DFT results

PET-MAD-S 1.6 (machine-learned potential) predicts that Tl2CdZnF6 in Fm-3m, cubic (on the lattice of Cs2CdZnF6) has a lowest optical phonon at the zone centre (negative if imaginary) of 27.47 cm⁻¹.